## Ba2CaWO6 (barium calcium tungsten oxide) (space group I4/m, No. 87), -3% biaxial strain in the (110) plane
vdW-DF results
remark: doubtful
conduction-band effective mass: 0.91 m_e

## Cr3FeO6 (space group R3, No. 146)
PBE results
remark: doubtful: the gap is so narrow that the bands may be inverted
conduction-band effective mass: 4.69 m_e

## CaAl2HfO6 (space group P4/mmm), on the lattice of SrAl2HfO6
r2SCAN+rVV10 results
conduction-band effective mass: 0.60 m_e

## Ca3ZnO4 (space group Pmm2, No. 25)
vdW-DF-cx results
conduction-band effective mass: 0.37 m_e

## ordered AlP0.5As0.5 (space group R3m, No. 160)
RPBE results
conduction-band effective mass: 0.33 m_e

## MgScLuO4 (space group I4mm, No. 107)
PBE results
conduction-band effective mass: 0.81 m_e

## WSe3 (tungsten triselenide) (space group P4/ncc, No. 130)
PW91 results
conduction-band effective mass: 0.71 m_e

## AgH4GaO4 (space group P2/m)
PBE+D3(BJ) results
conduction-band effective mass: 0.36 m_e

## GeHfO4 (space group P321, No. 150)
LAK results
conduction-band effective mass: 0.56 m_e

## ScAlO3 (scandium orthoaluminate) (space group R3c, No. 161)
r²SCAN results
remark: doubtful
conduction-band effective mass: 2.88 m_e

## Pb2GeSiO8 (space group P-4m2, No. 115)
LAK results
conduction-band effective mass: 0.27 m_e

## ordered Sn0.5Si0.5O2 (space group F-43m, No. 216)
r²SCAN results
conduction-band effective mass: 0.51 m_e